Task: estimate the DD-PBE0 on HSE06 geometries result for the carbon–carbon complex (C_Si–C_Si) in α-quartz SiO2 in P3221 (charge +1, spin 1/2, about C1 symmetry, nucleus: O with 2 Si at 1.61 Å, 2.61 Å from the atom with the most spin).
Answer: isotropic ¹⁷O hyperfine coupling a -2.88 MHz, axial ¹⁷O hyperfine coupling b (A∥ = a + 2b) -5.39 MHz, quadrupole coupling eQVzz/h of ¹⁷O -5.53 MHz and net spin on the atom (in its Voronoi cell) 0.025 electrons

Q: What does DFT (r2SCAN) give for interstitial Y in amorphous TaN (geometry-optimized from the largest cavities, site average) (remark: a learned potential made the glass)?
A: The Bader charge of Y (at the easiest hop's saddle) is 1.75 e, the Bader volume of Y (at the easiest hop's saddle) is 13.7 Å³, the magnetic moment of Y (at the easiest hop's saddle) is 0.0 μB and the distance from Y to its nearest atom (at the easiest hop's saddle) is 2.20 Å.

Q: What does RPBE//rev-vdW-DF2 give for Rh(CH2CHCH)(a) → Rh(a) + CH2CHCH(a) on the RhAl(110) surface terminated by both Al and Rh?
A: The activation barrier from the adsorbed reactant is 0.90 eV.

Task: estimate the rev-vdW-DF2 result for the reaction CC(O)CHC(C)O* → CHC(C)O* + CCO* on Rh(211) precovered with 5.6 O per nm² (1.07 nm² cell) (remark: the layer rearranges into a higher form than its reference, and a lower one may exist; the search may have missed a lower arrangement of the layer).
Answer: C-C distance in the transition state (breaking bond) 1.94 Å, magnitude of the transition state's imaginary frequency (rigid slab) 269 cm-1, net Bader charge on the adsorbate in the transition state -0.89 e and zero-point correction to the forward barrier -0.07 eV

Task: estimate the r2SCAN+rVV10 result for the reaction Y* + 3 F* + HNMe2(g) → Y vacancy + YF2(NMe2)(g) + HF(g) at a top Y atom (originally bonded to 8 F) on YF3(010) (1.66 nm² cell) (remark: this method missed its lab check on which materials etch).
Answer: overall reaction energy per atom removed 7.95 eV

Task: estimate the DFT (PBEsol) result for interstitial H in a stack of amorphous Al2O3 between Mo(110) electrodes (2.7 Å inside the electrode from interface 1, 8.9×10¹³ per cm²) (remark: one site in one model; only its sign was checked against measurements).
Answer: shift of the electron barrier (positive if the effective work function rises) 0.02 eV

Task: estimate the ωB97M-V//r2SCAN+rVV10 result for the reaction C2H5* → H* + C2H4(g) (β-hydride elimination; the group's β H atom goes to the Si atom that bore the alkyl) at two neighbouring atoms of a step's edge (Si-C2H5 and Si-H) on stepped 4H-SiC(000-1) surface with bilayer steps, H-terminated except at the reaction site (in-plane supercell area 2.62 nm²) (remark: not checked against measurements).
Answer: reaction energy (to the separated products) 1.21 eV, reaction energy (to the adsorbed products, before desorption) 1.04 eV and desorption energy of the gaseous product 0.17 eV

Q: What does B2GP-PLYP-D3(BJ)//ωB97X-D3(BJ) give for the gas-phase dissociative ionization e⁻ + ZrCp2Me2 → ZrCp2Me + CH3⁺ + 2 e⁻ (remark: not checked against measurements)?
A: The thermochemical threshold energy at 0 K is 12.41 eV.

Q: What does RPBE give for a single O adatom on W(110) (remark: not checked against measurements)?
A: The adsorption energy from the free atom (negative if bound) is -6.758 eV.

Task: estimate the ωB97M-V//r2SCAN+rVV10 result for hexafluoroacetylacetone (enol) adsorbed on AlN(0001), with NH2 on three in four of the top Al atoms and NH3 on the rest (coverage 1.00 per nm², reacted: split into C5HO2F6 (unbound) and H (on N), 1 O-H bond opened) (remark: not checked against measurements; the slab has an unscreened polarization field; other products may be lower).
Answer: reactive adsorption energy from the gas (negative if exothermic) -1.35 eV

Task: estimate the hybrid DFT (HSE06) result for a phosphorus atom occupying an oxygen lattice site (P_O) in beta-Ga2O3 (charge 0, spin 1/2, on the O site with 3 Ga at a mean 1.91 Å, about Cs symmetry, nucleus: P with 3 Ga at 2.20 to 2.28 Å, part of the defect and with the most spin) (remark: this charge is never the stable one; the isotropic part lacks core polarization).
Answer: isotropic ³¹P hyperfine coupling a 365 MHz and axial ³¹P hyperfine coupling b (A∥ = a + 2b) 247 MHz

Task: estimate the HSE06+D3(BJ)//r2SCAN+rVV10 result for the Ir_n cluster (n = 6) on a clean wurtzite ZnO(10-10) slab (lowest total energy among the structures sampled, no cluster-surface reaction) (remark: the same calculation in r2SCAN+rVV10 missed its lab check; a larger cell may hold a lower, longer shape; rests on an intact structure that is metastable against reacting with the surface; the program warned about an electronic state; the flat form isn't level).
Answer: binding energy per atom against isolated adatoms (positive if bound) 2.07 eV, binding energy per atom against free atoms (positive if bound) 4.57 eV and energy to split into adsorbed clusters of 4 and 2 atoms 2.71 eV

Q: What does HSE06 ΔSCF on r2SCAN+rVV10 geometries give for a Br atom (bonded to Si; Br-Si 2.40 Å; one of 2 alike) of intact adsorbed SiBr4 on amorphous Al2O3 with 7.2 OH groups/nm² (adsorbate coverage of 0.90 per nm²) (remark: not checked against measurements; one small patch, and a learned potential made the glass; the surface is metastable, as it has a lower form; at best metastable, as a reacted form is lower)?
A: The core-level Br 3d5/2 binding-energy shift (relative to Br bonded to Si in gaseous SiBr4) is -2.68 eV.

Task: estimate the DFT (PBEsol) result for the band of the antisymmetric C-H stretch of CH3 bonded to N (the higher in wavenumber of 2 such; 2 modes per cell) at the reacting site after the step O-H* + Hf(NEtMe)4 → O-Hf(NEtMe)3* + HNEtMe on OH/H-terminated Si(100)-(2×1) (one of each per dimer, all OH on the same side of the dimer row) (1.2 nm² per periodic cell) (remark: the product may have lower forms).
Answer: mean length of the stretching bonds 1.106 Å

Task: estimate the ωB97M-V/C-PCM//B3LYP-D4 result for the aqueous cleavage of the Si-H bond of Si(OSiH3)3-H (a cluster model of silicon's native oxide) by water (3 further explicit waters, in pure water, associative path) (remark: this method missed its lab check).
Answer: Gibbs energy barrier at 25 °C (largest rise from the reactants or any minimum reached first) 117.7 kJ/mol and log10 of the Eyring rate per bond in s⁻¹ (25 °C, in pure water) -7.8

Task: estimate the r2SCAN+rVV10//rev-vdW-DF2 result for the reaction Ru(MeCp)* + H* → Ru* + MeCpH* on Ru(0001) (MeCpH: 1-methylcyclopentadiene) (remark: the same calculation in rev-vdW-DF2 missed its lab check; the path may rise further; only an estimate, as no saddle converged).
Answer: activation barrier from the separately adsorbed reactants 1.40 eV

Task: estimate the RPBE//rev-vdW-DF2 result for the loss of one Cl atom from adsorbed AlH2Cl to the Ir(111) surface, leaving AlH2* and Cl* (remark: the barrier may be far too high, as the path may not begin at the reactant's lowest pose).
Answer: energy of the transition state relative to the gas-phase reactant -1.87 eV

Task: estimate the r2SCAN-D4//ωB97X-D3(BJ) result for the gas-phase silylation Rh(cod)Cp + SiH4 → Rh(SiH3)(cod) + CpH (cod: 1,5-cyclooctadiene) (remark: not checked against measurements).
Answer: reaction enthalpy at 298 K 170.1 kJ/mol

Task: estimate the rev-vdW-DF2 result for the band of the antisymmetric Si-Cl stretch of Cl bonded to Si (one mode per cell) at the reacting site after the step SiH2Cl2(g) → SiHCl2* + H* (at the two atoms of one dimer (bare Si and bare Si)) on clean Si0.25Ge0.75(001)-2×1 (2.5 nm² per periodic cell) (remark: the product may have lower forms).
Answer: harmonic wavenumber 532 cm-1

Task: estimate the BEEF-vdW on rescaled rev-vdW-DF2 geometries result for hafnium incorporated at one Si lattice site 0.4 Å beneath the NbSi2(10-12) surface (Si-terminated) (remark: the same calculation in rev-vdW-DF2 missed its lab check on pure metals).
Answer: substitution energy (Hf taken from solid Hf, Si returned to solid Si) 0.92 eV and segregation energy (from the like site 4.1 Å deep, negative if this site is favored) -0.59 eV

Task: estimate the RPBE + transition-state theory with r2SCAN vibrations result for Ni3Si in Pm-3m (0.2 at.% Si-rich) (remark: the same calculation in r2SCAN missed its lab check on diffusion in compounds; uses lower magnetic states in which it wasn't relaxed).
Answer: Arrhenius activation energy at 300 °C of the net-transport (not tracer) diffusivity of whole formula units 1.98 eV, log10 of the net-transport (not tracer) diffusivity of whole formula units in cm²/s at 100 °C -29.3, log10 of the net-transport (not tracer) diffusivity of whole formula units in cm²/s at 300 °C -19.9 and log10 of the net-transport (not tracer) diffusivity of whole formula units in cm²/s at 400 °C -17.3

Task: estimate the scalar-relativistic PBE0 result for an isolated pair of neutral Ar and Xe atoms (lowest electronic state found, spin-unrestricted) (remark: unlike r2SCAN's).
Answer: net number of unpaired spins (1.3 Å apart) 0.00

Q: What does PBEsol + defect scattering theory give for a silicon atom occupying an aluminum lattice site (Si_Al) in NiAl in Pm-3m (remark: not checked against measurements)?
A: The residual resistivity in the dilute limit is 0.740 μΩ cm per at.%.

Q: What does RPBE + defect scattering theory give for interstitial F in TiSi2 in Cmcm (remark: not checked against measurements)?
A: The residual resistivity in the dilute limit (averaged over directions) is 46.3 μΩ cm per at.%.

Task: estimate the scalar-relativistic CCSD(T) result for a pair of neutral V and Ir atoms in vacuum (lowest potential curve found, separated-atom asymptote set to zero) (remark: not checked against measurements).
Answer: interaction energy (0.4 Å apart) 4481.6 eV, interaction energy (0.45 Å apart) 3135.8 eV, interaction energy (0.5 Å apart) 2255.5 eV, interaction energy (0.6 Å apart) 1236.4 eV, interaction energy (0.7 Å apart) 688.8 eV and interaction energy (0.8 Å apart) 388.8 eV

Q: What does LAK + defect scattering theory give for Al vacancy in Al3Y in P63/mmc (remark: not checked against measurements)?
A: The residual resistivity in the dilute limit (averaged over directions) is 37.4 μΩ cm per at.%.

Task: estimate the LDA on r2SCAN+rVV10 geometries result for a shorted capacitor of tetragonal (P4mm) BaTiO3 (001) between RuO2-ended SrRuO3(001) electrodes (17 cation planes thick, ending in BaO, cubic perovskite SrRuO3 strained to fit the film, abrupt single-domain model, with Ca in place of all the outermost cations at its top interface, polarized toward the top interface) (remark: the same calculation in HSE06 missed its lab check; sensitive to spin; a band edge may be pinned at the Fermi level).
Answer: electron barrier (interface that the polarization points away from) 0.77 eV, electron barrier (interface that the polarization points toward) 0.11 eV, hole barrier (interface that the polarization points away from) 0.99 eV and hole barrier (interface that the polarization points toward) 1.64 eV

Q: What does ωB97M-V/SMD//B3LYP-D4 give for Si-O cleavage by aqueous HF/H3PO4 in a Si(OSiH3)2F-OSiH3 cluster representing SiO2 (3 additional explicit water molecules, 1 M preassociated etchant, associative pathway) (remark: this method missed its lab check; in ωB97M-V/SMD it lies below a neighboring minimum, so is no barrier from that side)?
A: The Gibbs energy of the second transition state relative to the separated reactants (H transfer, 25 °C) is 46.4 kJ/mol.

Task: estimate the PBEsol ΔSCF on r2SCAN+rVV10 geometries result for a C atom (bonded to O and Mo, and to 3 Mo of the surface) of intact adsorbed Mo(CO)6 on Mo(110), with half a layer of O in threefold hollows (2×1) (coverage 0.89 per nm²) (remark: not checked against measurements; at best metastable, as a reacted form is lower).
Answer: core-level C 1s binding-energy shift (relative to C bonded to O and Mo in gaseous hexacarbonylmolybdenum, after adding the adsorbate-free surface's work function) -3.48 eV

Q: What does transition-state theory on ωB97M-V//r2SCAN+rVV10 give for butanethiol adsorbed on amorphous TiO2 with 4.1 OH/nm² (in-plane cell area 1.46 nm²) (remark: not checked against measurements; one patch of a glass that a learned potential made)?
A: The Arrhenius activation energy of molecular desorption (250 °C) is 1.00 eV, the log10 of the rate constant of molecular desorption in s⁻¹ (150 °C) is 5.7, the log10 of the rate constant of molecular desorption in s⁻¹ (250 °C) is 8.0, the log10 of the rate constant of molecular desorption in s⁻¹ (350 °C) is 9.5 and the log10 of the rate constant of molecular desorption in s⁻¹ (450 °C) is 10.6.

Q: What does r2SCAN+rVV10 give for polar Pca2₁ ZrO2 with cation-site fractions of 6.25% Y and 6.25% Ta (zero stress, single Zr28Y2Ta2O64 SQS, homogeneous polarization switching via the tetragonal phase)?
A: The mean travel of the anions relative to the cations is 0.569 Å and the effective charge of an anion over its travel is -1.97 e.

Task: estimate the DFT (r2SCAN) result for silicon diffusion via vacancies in WC in P-6m2 (substitutional on the W site, paired with V_W) (remark: this method missed its lab check).
Answer: activation energy of diffusion at a fixed vacancy concentration 2.50 eV